First-principles data

formula  case  functional  remark  kinetic isotope effect on the reverse rate, hydrogen over deuterium (at 125 °C)  kinetic isotope effect on the reverse rate, hydrogen over deuterium (at 400 °C)
O vacancy near the interface in HfO2/SiO2/Si(001)  0.1 Å into the amorphous HfO2 from interface 2, the first interface of SiO2 with HfO2, total charge +1, reaction: H in the O vacancy → the vacancy + H on a nearby anion  r2SCAN + harmonic transition-state theory  one path at one site in one model; the products have a lower arrangement; only H's modes are counted, with one too many at the saddle; no tunnelling; not checked against measurements  2.2  1.5
an O vacancy near the interface of amorphous HfO2 on amorphous In3GaZn2O8  1.2 Å into the amorphous HfO2 from interface 2, total charge +1, reaction: H in the O vacancy → the vacancy + H on a nearby anion  r2SCAN + harmonic transition-state theory  one path at one site in one model; the products have a lower arrangement; only H's modes are counted; no tunnelling; not checked against measurements  3.8  2.3
a regular O atom near the interface of amorphous Al2O3 on amorphous InGaZn4O7  5.1 Å into the amorphous Al2O3 from interface 2, total charge +1, reaction: O-H → H on another O, sought towards the channel's middle  r2SCAN + harmonic transition-state theory  one path at one site in one model; the products have a lower arrangement; only H's modes are counted; no tunnelling; not checked against measurements  3.3  2.2
regular O atom near the interface of amorphous Al2O3 on ZnO(11-20)  0.8 Å into the amorphous Al2O3 from interface 2, total charge +1, reaction: O-H → H on another O, sought towards the channel's middle  r2SCAN + harmonic transition-state theory  one path at one site in one model; the products have a lower arrangement; only H's modes are counted; no tunnelling; not checked against measurements  3.7  2.3
Si dangling bond back-bonded to three N atoms near the interface of Si3N4 on the polar faces of Al0.25Ga0.75N  5.1 Å into the amorphous Si3N4 from interface 2, the N face, (000-1), of Al0.25Ga0.75N against Si3N4, total charge 0, reaction: Si-H + H′2 → Si-H′ + HH′  r2SCAN + harmonic transition-state theory  one path at one site in one model; the products have a lower arrangement; only H's modes are counted; no tunnelling; not checked against measurements  2.8  2.2
V_O near the interface of an amorphous Al2O3 layer on bixbyite In2O3(001)  0.0 Å into the amorphous Al2O3 from interface 2, total charge +1, reaction: H in the O vacancy → the vacancy + H on a nearby anion  r2SCAN + harmonic transition-state theory  one path at one site in one model; the products have a lower arrangement; only H's modes are counted; no tunnelling; not checked against measurements  4.8  2.6
normal As–As bond in the vicinity of the In0.5Ga0.5As(001)/Al2O3 interface (In0.5Ga0.5As with As termination)  1.2 Å into the In0.5Ga0.5As from interface 1, the upper As-terminated (001) face of In0.5Ga0.5As against Al2O3, total charge 0, reaction: among the atoms of As-As + HF, a step that breaks As-As, Al-O and F-H and forms As-As, As-H, Al-F and Al-F  r2SCAN + harmonic transition-state theory  one path at one site in one model; a more direct path may be much lower; an end point may not be fully relaxed; only H's modes are counted, with one too many at the saddle; no tunnelling; not checked against measurements  0.8  0.9
a Si dangling bond (backed by two N and one O) near the interface of Si4O5N2 on Si(001)  4.1 Å into the amorphous Si4O5N2 from interface 1, total charge 0, reaction: Si-H + H2O → Si-OH + H2  r2SCAN + harmonic transition-state theory  one path at one site in one model; an end point may not be fully relaxed; more than one step, with one saddle converged; only H's modes are counted, with one too many at the saddle; no tunnelling; not checked against measurements  0.3  0.7
a regular Ga-O bond near the interface of amorphous Al2O3 on amorphous InGa3Zn2O8  0.9 Å into the amorphous InGa3Zn2O8 from interface 2, total charge 0, reaction: Ga-O + H2O → Ga-OH + H-O  r2SCAN + harmonic transition-state theory  one path at one site in one model; only H's modes are counted, with one too many at the saddle; no tunnelling; not checked against measurements  1.5  1.2
oxygen atom at a regular site near the amorphous HfO2/amorphous In2O3 interface  4.2 Å into the amorphous In2O3 from interface 2, total charge +1, reaction: O-H → H on another O, sought towards the channel's middle  r2SCAN + harmonic transition-state theory  one path at one site in one model; an end point may not be fully relaxed; may include a change elsewhere in the stack; the path dips below its end; only H's modes are counted; no tunnelling; not checked against measurements  3.6  2.3
SiO2 on a Si(110) substrate  Si dangling bond (backed by three Si, a centre of the Pb family) near the interface, 0.9 Å into the Si from interface 1, total charge 0, reaction: Si• + NH3 → Si-NH2 + H  r2SCAN + harmonic transition-state theory  one path at one site in one model; the released atom ends up bonded, not free; an end point may not be fully relaxed; more than one step, with one saddle converged; only H's modes are counted; no tunnelling; not checked against measurements  2.7  1.9
threefold-coordinated Si atom bonded to two Ge and one O close to the interface between a HfO2/SiO2 bilayer and Si0.75Ge0.25(001) epitaxially strained to Si  0.4 Å into the Si0.75Ge0.25 from interface 4, the lower (001) face of Si0.75Ge0.25 against SiO2, total charge 0, reaction: Si-H + H2O → Si-OH + H2  r2SCAN + harmonic transition-state theory  one path at one site in one model; the products have a lower arrangement; only H's modes are counted; no tunnelling; not checked against measurements  2.2  2.0
regular gallium-oxygen bond near the interface of amorphous HfO2 on amorphous InGaZn4O7  2.1 Å into the amorphous InGaZn4O7 from interface 1, total charge 0, reaction: Ga-O + H2 → Ga-H + H-O  r2SCAN + harmonic transition-state theory  one path at one site in one model; the products have a lower arrangement; only H's modes are counted; no tunnelling; not checked against measurements  2.8  2.0
V_N near the Si2N2O/Si(001) interface  4.3 Å into the amorphous Si2N2O from interface 1, total charge +1, reaction: among the atoms of the N vacancy + H2, a step that breaks Si-Si and H-H and forms N-Si, Si-H, Si-H and Si-H  r2SCAN + harmonic transition-state theory  one path at one site in one model; a more direct path may be much lower; the H2 is bound to the site; only H's modes are counted, with one too many at the saddle; no tunnelling; not checked against measurements  1.6  1.2
oxygen vacancy near the a-SiO2/a-InGaZnO4 interface (model 2)  1.3 Å into the amorphous InGaZnO4 from interface 2, total charge +2, reaction: H in the O vacancy + H on a nearby anion → the vacancy + H2  r2SCAN + harmonic transition-state theory  one path at one site in one model; only H's modes are counted, with one too many at the saddle; no tunnelling; not checked against measurements  1.7  1.5
an N vacancy near the interface of Si3N4 on the polar faces of GaN  6.0 Å into the GaN from interface 2, the N face, (000-1), of GaN against Si3N4, total charge +2, reaction: H in the N vacancy → the vacancy + H on a nearby anion  r2SCAN + harmonic transition-state theory  one path at one site in one model; the products have a lower arrangement; only H's modes are counted; no tunnelling; not checked against measurements  3.9  2.4